Relaxed structures from a DFT study of O on Sb's site at the Sb core of the 90° Shockley partial in GaSb (F-43m)

They can include metastable forms and reference structures, such as a clean host or a free molecule. Learned potentials proposed many of the starting structures, and made any amorphous part.

The defect in the dipole's cell (Ga288OSb287, charge +1), relaxed in r2SCAN:
576
Lattice="21.2393 -21.3152 0.0118 23.7565 21.3152 -0.032 0 0 17.3492" pbc="T T T"
Ga 24.59 -17.306 0.007
Sb 24.478 -14.647 0.006
Ga 26.946 -13.711 0.004
Sb 11.874 -11.13 0.008
Sb 19.431 -11.098 0.006
Sb 26.917 -11.067 0.006
Ga 21.942 -10.21 0.005
Sb 21.985 -7.547 0.012
Sb 29.433 -7.55 0.013
Ga 16.979 -6.654 0.002
Ga 24.495 -6.653 0.01
Ga 31.922 -6.682 0.037
Ga 9.311 -6.628 0.011
Sb 9.219 -3.958 0.013
Sb 17.109 -3.988 0.001
Sb 24.625 -3.993 0.018
Ga 4.151 -3.106 0.009
Ga 19.661 -3.11 0.011
Ga 27.135 -3.09 0.012
Sb 20.023 -0.459 0.014
Ga 1.214 0.448 0.014
Ga 22.543 0.452 0.001
Sb 22.863 3.103 0.011
Sb 30.43 3.058 0
Sb 15.522 3.235 0.006
Ga 33.053 3.767 0.01
Ga 25.389 4.004 0.013
Ga 18 4.059 0.008
Sb 33.103 6.506 -0.01
Sb 18.069 6.695 0.008
Sb 25.507 6.665 0.007
Ga 28.03 7.543 0.009
Ga 35.609 7.479 -0.025
Ga 20.557 7.564 0.003
Sb 13.116 10.203 -0.017
Sb 20.578 10.213 -0.001
Sb 28.068 10.209 -0.002
Ga 15.589 11.106 -0.003
Ga 23.066 11.107 -0.008
Ga 30.59 11.083 0.004
Sb 15.544 13.758 0.007
Sb 23.024 13.766 -0.02
Sb 30.563 13.758 -0.012
Ga 25.519 14.654 -0.02
Sb 31.995 -4.041 0.055
Sb 3.76 -0.448 0.088
Ga 8.596 0.434 0.078
Ga 34.459 -3.128 0.199
Ga 14.958 0.672 0.343
Sb 34.949 -0.548 0.597
Ga 12.664 0.661 1.345
Sb 37.534 -0.668 1.914
Sb 13.233 -3.864 2.005
Sb 11.877 3.154 2.028
Sb 18.349 -18.205 2.142
Ga 13.175 -6.559 2.093
Ga 37.986 -3.266 2.146
Ga 15.863 -3.047 2.148
Ga 26.276 0.459 2.143
Ga 42.427 0.452 2.059
Ga 36.888 3.83 2.142
Ga 7.029 4.058 2.121
Ga 14.291 4.15 2.138
Sb 36.87 6.546 2.142
Ga 9.413 7.593 2.106
Sb 19.28 13.738 2.145
Ga 21.756 14.642 2.141
Sb 21.633 17.298 2.113
Ga 24.107 18.195 2.122
Sb 23.717 20.852 2.113
Ga 20.846 -17.303 2.161
Sb 20.73 -14.648 2.167
Sb 28.181 -14.617 2.155
Ga 15.636 -13.81 2.168
Ga 23.225 -13.76 2.17
Sb 15.644 -11.118 2.165
Sb 23.19 -11.101 2.172
Sb 30.622 -11.094 2.153
Ga 33.123 -10.28 2.168
Ga 10.624 -10.183 2.181
Ga 18.166 -10.215 2.177
Ga 25.68 -10.202 2.177
Sb 33.113 -7.657 2.177
Sb 10.638 -7.479 2.173
Sb 18.212 -7.539 2.188
Sb 25.712 -7.549 2.181
Ga 20.739 -6.66 2.182
Ga 28.206 -6.667 2.177
Sb 5.46 -3.974 2.186
Sb 20.873 -3.993 2.195
Sb 28.306 -4.014 2.185
Ga 23.403 -3.095 2.184
Ga 30.797 -3.142 2.208
Ga 7.97 -3.026 2.224
Sb 31.074 -0.488 2.184
Sb 23.73 -0.443 2.183
Ga 18.916 0.447 2.217
Ga 5.073 0.456 2.239
Sb 4.589 3.103 2.164
Sb 19.154 3.107 2.183
Sb 26.635 3.106 2.179
Ga 21.654 3.996 2.183
Ga 29.203 3.969 2.189
Sb 29.295 6.639 2.174
Sb 21.77 6.655 2.174
Sb 14.347 6.764 2.173
Ga 31.854 7.456 2.176
Ga 16.842 7.581 2.166
Ga 24.271 7.556 2.175
Sb 16.84 10.22 2.162
Sb 24.31 10.219 2.165
Sb 31.877 10.165 2.161
Ga 19.327 11.091 2.161
Ga 26.817 11.11 2.165
Sb 26.792 13.777 2.153
Ga 29.305 14.669 2.161
Ga 35.585 -6.796 2.256
Sb 35.549 -4.176 2.334
Sb 16.419 -0.428 2.253
Sb 34.263 2.951 2.278
Sb 7.665 -0.361 2.41
Ga 33.56 0.357 2.616
Sb 12.677 -0.378 3.879
Ga 38.644 0.442 4.143
Ga 12.081 -2.979 4.228
Sb 41.216 -0.467 4.216
Ga 10.674 4.106 4.228
Sb 22.105 -18.205 4.329
Ga 24.587 -17.308 4.341
Sb 16.958 -14.658 4.33
Sb 24.465 -14.656 4.34
Ga 19.466 -13.766 4.336
Ga 26.947 -13.768 4.338
Sb 11.882 -11.117 4.347
Sb 19.439 -11.102 4.34
Sb 26.897 -11.12 4.341
Ga 29.382 -10.251 4.328
Ga 14.391 -10.166 4.324
Ga 21.946 -10.216 4.342
Sb 21.987 -7.554 4.346
Sb 29.378 -7.619 4.342
Sb 14.413 -7.47 4.302
Ga 31.878 -6.843 4.343
Ga 24.489 -6.655 4.347
Sb 31.873 -4.23 4.349
Sb 39.216 -4.075 4.327
Ga 4.115 -3.118 4.334
Sb 3.732 -0.458 4.331
Ga 29.88 0.439 4.315
Ga 1.212 0.454 4.288
Sb 15.439 3.109 4.286
Sb 38.303 3.086 4.288
Sb 8.2 3.227 4.323
Ga 17.925 3.995 4.34
Ga 25.403 4.003 4.35
Ga 40.823 3.995 4.283
Sb 10.649 6.737 4.261
Sb 18.031 6.655 4.34
Sb 25.523 6.669 4.342
Ga 20.527 7.531 4.337
Ga 35.627 7.496 4.322
Ga 13.126 7.601 4.344
Ga 28.049 7.557 4.341
Sb 13.115 10.223 4.347
Sb 20.559 10.186 4.326
Sb 28.093 10.231 4.331
Ga 23.048 11.093 4.329
Ga 30.626 11.11 4.331
Sb 23.008 13.753 4.312
Sb 30.629 13.81 4.321
Ga 18.054 14.593 4.33
Ga 25.502 14.642 4.313
Sb 25.38 17.302 4.294
Ga 20.406 18.198 4.288
Ga 16.959 -6.611 4.354
Ga 9.393 -6.513 4.352
Sb 24.615 -3.998 4.352
Sb 17.054 -3.936 4.37
Sb 9.415 -3.796 4.355
Ga 19.629 -3.086 4.361
Ga 27.12 -3.106 4.351
Sb 27.39 -0.452 4.353
Sb 20.001 -0.436 4.443
Ga 15.163 0.433 4.403
Ga 22.554 0.451 4.394
Sb 22.876 3.105 4.353
Sb 30.436 3.059 4.381
Ga 33.056 3.888 4.443
Sb 33.093 6.58 4.397
Ga 15.621 11.03 4.357
Sb 15.603 13.653 4.379
Ga 34.291 -3.298 4.51
Ga 8.782 0.658 4.681
Sb 33.788 -0.72 5.077
Ga 11.067 0.646 5.694
Sb 31.168 -0.67 6.337
Sb 37.685 -0.512 6.384
Ga 42.493 0.456 6.382
Sb 11.82 3.139 6.378
Ga 9.421 7.577 6.45
Sb 23.797 20.868 6.443
Sb 18.346 -18.207 6.491
Ga 20.843 -17.311 6.503
Sb 20.728 -14.652 6.51
Sb 28.177 -14.611 6.524
Ga 23.224 -13.768 6.513
Ga 15.697 -13.749 6.5
Sb 15.672 -11.076 6.49
Sb 23.183 -11.109 6.515
Sb 30.625 -11.101 6.495
Ga 10.627 -10.183 6.519
Ga 18.191 -10.199 6.507
Ga 25.673 -10.218 6.509
Ga 33.114 -10.248 6.528
Sb 25.696 -7.567 6.518
Sb 33.107 -7.623 6.537
Sb 10.638 -7.482 6.519
Sb 18.231 -7.533 6.507
Ga 20.755 -6.656 6.515
Ga 28.19 -6.708 6.515
Ga 13.172 -6.56 6.492
Sb 28.259 -4.065 6.527
Sb 5.427 -4.002 6.496
Sb 20.887 -3.995 6.517
Sb 13.223 -3.864 6.483
Ga 30.749 -3.271 6.507
Ga 37.967 -3.178 6.476
Ga 23.415 -3.098 6.525
Ga 7.927 -3.05 6.5
Ga 4.838 0.451 6.542
Sb 4.582 3.116 6.502
Sb 19.127 3.1 6.517
Sb 26.632 3.118 6.531
Ga 14.305 4.01 6.473
Ga 21.641 3.985 6.514
Ga 29.186 3.994 6.524
Ga 37.041 3.98 6.505
Ga 7.036 4.068 6.518
Sb 21.76 6.649 6.509
Sb 36.947 6.649 6.491
Sb 14.326 6.662 6.497
Sb 29.289 6.659 6.522
Ga 16.815 7.532 6.516
Ga 24.265 7.545 6.506
Sb 16.839 10.176 6.533
Sb 24.302 10.209 6.497
Sb 31.87 10.195 6.52
Ga 19.328 11.054 6.498
Ga 26.81 11.096 6.496
Sb 19.302 13.699 6.482
Sb 26.776 13.762 6.483
Ga 21.767 14.641 6.482
Ga 29.287 14.647 6.478
Sb 21.661 17.301 6.459
Ga 24.133 18.204 6.468
Ga 35.604 -6.823 6.557
Sb 35.581 -4.202 6.594
Ga 15.819 -3.008 6.562
Sb 23.782 -0.45 6.554
Sb 7.324 -0.432 6.607
Ga 18.694 0.453 6.603
Ga 26.3 0.472 6.558
Sb 34.524 3.054 6.618
Ga 31.836 7.502 6.556
Sb 16.087 -0.347 6.749
Ga 35.266 0.495 6.88
Sb 11.062 -0.411 8.208
Ga 38.921 0.441 8.496
Sb 14.447 -7.521 8.64
Sb 39.228 -4.111 8.61
Ga 11.72 -3.007 8.553
Sb 41.397 -0.468 8.591
Ga 40.834 4.012 8.649
Ga 10.687 4.091 8.564
Sb 10.641 6.722 8.62
Ga 18.062 14.567 8.641
Sb 25.407 17.318 8.644
Ga 20.416 18.181 8.629
Sb 22.108 -18.206 8.676
Ga 24.588 -17.308 8.681
Sb 16.967 -14.642 8.675
Sb 24.478 -14.648 8.683
Ga 19.474 -13.751 8.683
Ga 26.947 -13.713 8.68
Sb 11.882 -11.115 8.691
Sb 19.441 -11.087 8.684
Sb 26.917 -11.069 8.682
Ga 14.403 -10.203 8.666
Ga 21.949 -10.203 8.685
Ga 29.411 -10.198 8.664
Sb 29.432 -7.553 8.683
Sb 21.989 -7.54 8.691
Ga 31.925 -6.684 8.699
Ga 9.309 -6.625 8.685
Ga 16.985 -6.647 8.68
Ga 24.498 -6.65 8.692
Sb 9.215 -3.955 8.688
Sb 17.115 -3.982 8.68
Sb 24.624 -3.987 8.699
Sb 31.984 -4.037 8.711
Ga 4.151 -3.106 8.683
Ga 19.669 -3.104 8.694
Ga 27.137 -3.092 8.696
Sb 20.04 -0.455 8.701
Sb 27.619 -0.458 8.662
Ga 1.214 0.449 8.696
Ga 30.228 0.438 8.662
Ga 22.567 0.452 8.705
Sb 8.262 3.115 8.659
Sb 22.864 3.105 8.69
Sb 30.493 3.081 8.671
Sb 38.34 3.057 8.664
Sb 15.52 3.235 8.683
Ga 25.388 4.004 8.693
Ga 17.997 4.061 8.686
Sb 33.116 6.532 8.716
Sb 18.066 6.697 8.688
Sb 25.505 6.666 8.683
Ga 28.027 7.542 8.687
Ga 35.627 7.499 8.667
Ga 13.127 7.571 8.661
Ga 20.555 7.564 8.678
Sb 13.118 10.203 8.674
Sb 20.577 10.212 8.675
Sb 28.066 10.21 8.673
Ga 15.607 11.063 8.704
Ga 23.065 11.108 8.666
Ga 30.584 11.094 8.676
Sb 15.582 13.701 8.738
Sb 23.025 13.767 8.655
Sb 30.559 13.767 8.66
Ga 25.519 14.657 8.655
Ga 34.507 -3.287 8.801
Sb 3.761 -0.447 8.766
Ga 8.588 0.434 8.751
Ga 33.118 3.804 8.796
Ga 14.953 0.672 9.018
Sb 35.055 -0.718 9.269
Ga 12.659 0.66 10.018
Sb 37.669 -0.674 10.529
Sb 13.232 -3.863 10.681
Sb 11.874 3.153 10.704
Sb 18.375 -18.199 10.839
Ga 20.866 -17.297 10.847
Sb 20.74 -14.642 10.849
Sb 28.185 -14.608 10.833
Ga 15.643 -13.814 10.846
Ga 23.234 -13.753 10.849
Sb 15.647 -11.12 10.843
Sb 30.628 -11.075 10.832
Sb 10.638 -7.472 10.85
Ga 13.176 -6.556 10.77
Ga 38.04 -3.282 10.794
Ga 15.862 -3.047 10.824
Ga 42.48 0.462 10.806
Sb 4.59 3.108 10.841
Ga 36.91 3.811 10.845
Ga 7.03 4.065 10.798
Ga 14.288 4.148 10.814
Sb 36.878 6.533 10.823
Sb 29.299 6.634 10.846
Sb 21.767 6.658 10.85
Ga 9.416 7.607 10.785
Ga 24.267 7.559 10.85
Sb 24.308 10.222 10.84
Sb 31.869 10.195 10.839
Ga 19.333 11.085 10.843
Ga 26.815 11.113 10.839
Sb 19.291 13.731 10.833
Sb 26.79 13.779 10.829
Ga 21.765 14.637 10.825
Ga 29.302 14.675 10.835
Sb 21.649 17.292 10.808
Ga 24.119 18.195 10.811
Sb 23.755 20.855 10.825
Sb 23.198 -11.095 10.851
Ga 10.625 -10.174 10.86
Ga 18.169 -10.213 10.854
Ga 25.688 -10.195 10.855
Ga 33.124 -10.245 10.852
Sb 33.114 -7.611 10.864
Sb 18.216 -7.536 10.866
Sb 25.723 -7.543 10.859
Ga 35.589 -6.773 10.949
Ga 20.745 -6.655 10.862
Ga 28.217 -6.661 10.853
Sb 5.457 -3.97 10.862
Sb 20.886 -3.988 10.877
Sb 28.309 -4.011 10.864
Ga 30.798 -3.151 10.884
Ga 23.42 -3.089 10.873
Ga 7.968 -3.024 10.9
Sb 31.199 -0.524 10.938
Sb 16.416 -0.428 10.926
Sb 23.8 -0.442 10.874
Ga 18.91 0.448 10.892
Ga 26.383 0.448 10.858
Ga 5.073 0.46 10.918
Sb 19.153 3.107 10.857
Sb 26.648 3.105 10.851
Ga 21.651 4 10.858
Ga 29.213 3.955 10.861
Sb 14.348 6.761 10.852
Ga 31.84 7.5 10.859
Ga 16.844 7.572 10.857
Sb 16.848 10.209 10.87
Sb 35.583 -4.129 11.023
Sb 34.317 2.82 11.034
Sb 7.664 -0.359 11.087
Ga 33.75 0.107 11.399
Sb 12.673 -0.379 12.551
Ga 12.079 -2.978 12.902
Sb 41.18 -0.476 12.912
Ga 38.569 0.393 12.876
Ga 10.674 4.11 12.903
Sb 10.651 6.743 12.936
Sb 22.122 -18.197 13.016
Ga 24.601 -17.293 13.022
Sb 16.953 -14.668 13.01
Sb 24.483 -14.637 13.018
Ga 19.463 -13.767 13.015
Ga 26.965 -13.736 13.016
Sb 11.881 -11.123 13.021
Sb 19.441 -11.103 13.017
Sb 26.93 -11.08 13.018
Ga 14.388 -10.172 12.999
Ga 21.95 -10.211 13.019
Ga 29.416 -10.18 13.006
Sb 14.413 -7.474 12.977
Sb 21.999 -7.549 13.024
Sb 29.443 -7.53 13.02
Ga 31.944 -6.674 13.029
Ga 16.957 -6.614 13.03
Ga 24.505 -6.644 13.027
Ga 9.392 -6.508 13.027
Sb 39.213 -4.078 13.01
Sb 24.648 -3.986 13.036
Sb 31.988 -4.017 13.045
Sb 17.053 -3.938 13.044
Sb 9.415 -3.793 13.03
Ga 4.118 -3.118 13.018
Ga 19.628 -3.086 13.035
O 34.325 -0.865 12.985
Sb 3.745 -0.456 13.021
Ga 1.232 0.46 12.996
Sb 38.318 3.048 12.975
Sb 15.44 3.105 12.96
Sb 22.877 3.104 13.022
Sb 8.201 3.23 12.999
Ga 17.926 3.989 13.017
Ga 25.404 4.003 13.019
Ga 40.828 3.987 12.97
Sb 18.036 6.646 13.023
Sb 33.089 6.593 13.045
Sb 25.521 6.669 13.012
Ga 20.528 7.532 13.015
Ga 35.623 7.489 12.994
Ga 13.127 7.609 13.018
Ga 28.046 7.556 13.009
Sb 13.114 10.235 13.022
Sb 20.562 10.187 13.008
Sb 28.092 10.231 13.002
Ga 15.61 11.064 13.045
Ga 23.051 11.092 13.008
Ga 30.619 11.128 13.007
Sb 23.013 13.751 12.995
Sb 30.626 13.822 12.997
Ga 18.052 14.596 13.007
Ga 25.506 14.641 12.994
Sb 25.384 17.301 12.982
Ga 20.403 18.197 12.973
Ga 27.163 -3.086 13.051
Ga 34.366 -2.843 13.057
Sb 20.003 -0.437 13.11
Sb 27.553 -0.446 13.069
Ga 15.158 0.431 13.075
Ga 22.559 0.45 13.054
Sb 30.446 3.07 13.054
Ga 33.036 3.908 13.095
Sb 15.586 13.698 13.085
Ga 30.12 0.415 13.157
Ga 8.784 0.661 13.357
Ga 11.069 0.648 14.368
Ga 34.554 0.065 14.726
Sb 37.337 -0.564 14.999
Ga 37.933 -3.161 15.137
Ga 42.454 0.445 15.074
Sb 11.822 3.141 15.051
Ga 36.93 3.852 15.143
Ga 14.307 4.01 15.144
Ga 9.425 7.592 15.122
Sb 21.65 17.301 15.145
Ga 24.123 18.205 15.148
Sb 23.772 20.868 15.126
Sb 18.349 -18.212 15.173
Ga 20.846 -17.307 15.182
Sb 20.73 -14.648 15.186
Sb 28.183 -14.601 15.199
Ga 15.65 -13.801 15.173
Ga 23.228 -13.757 15.187
Sb 15.649 -11.114 15.163
Sb 23.197 -11.095 15.188
Sb 30.63 -11.082 15.168
Ga 10.624 -10.184 15.19
Ga 18.171 -10.221 15.181
Ga 25.69 -10.19 15.183
Ga 33.115 -10.221 15.195
Sb 18.223 -7.55 15.18
Sb 33.096 -7.59 15.208
Sb 10.637 -7.484 15.192
Sb 25.734 -7.534 15.193
Ga 20.748 -6.665 15.187
Ga 35.536 -6.653 15.199
Ga 13.17 -6.562 15.165
Ga 28.234 -6.644 15.194
Sb 5.432 -4.003 15.176
Sb 20.885 -4.002 15.188
Sb 28.358 -3.993 15.214
Sb 35.473 -3.987 15.236
Sb 13.221 -3.867 15.155
Ga 7.931 -3.05 15.177
Ga 23.415 -3.101 15.195
Ga 30.853 -3.084 15.227
Ga 15.816 -3.01 15.234
Sb 23.778 -0.453 15.206
Sb 31.559 -0.523 15.217
Ga 4.852 0.456 15.225
Ga 26.297 0.464 15.199
Sb 34.395 2.834 15.154
Sb 4.591 3.121 15.18
Sb 19.13 3.094 15.191
Sb 26.626 3.114 15.196
Ga 21.643 3.984 15.185
Ga 29.176 3.998 15.196
Ga 7.042 4.076 15.194
Sb 21.763 6.648 15.183
Sb 36.892 6.559 15.156
Sb 14.328 6.661 15.166
Sb 29.284 6.662 15.188
Ga 16.815 7.537 15.189
Ga 24.267 7.544 15.18
Ga 31.829 7.51 15.207
Sb 16.837 10.183 15.205
Sb 24.306 10.207 15.173
Sb 31.866 10.2 15.183
Ga 19.326 11.063 15.175
Ga 26.813 11.093 15.171
Sb 19.294 13.709 15.164
Sb 26.78 13.759 15.16
Ga 21.762 14.641 15.16
Ga 29.289 14.647 15.159
Sb 7.334 -0.432 15.286
Ga 18.686 0.45 15.268
Sb 16.081 -0.349 15.419
Sb 11.068 -0.411 16.883
Ga 38.676 0.379 17.13
Ga 11.722 -3.008 17.227
Sb 41.235 -0.471 17.218
Ga 10.69 4.093 17.236
Sb 22.111 -18.206 17.35
Sb 16.942 -14.664 17.346
Ga 14.393 -10.214 17.335
Ga 29.409 -10.194 17.339
Sb 14.442 -7.53 17.311
Sb 39.175 -4.088 17.293
Sb 27.537 -0.452 17.334
Ga 30.116 0.412 17.257
Sb 38.276 3.027 17.31
Sb 8.266 3.115 17.333
Ga 40.783 3.987 17.306
Sb 10.643 6.723 17.288
Ga 13.13 7.572 17.327
Ga 18.036 14.59 17.313
Sb 25.407 17.315 17.316
Ga 20.37 18.193 17.294
Ga 19.454 -13.765 17.352
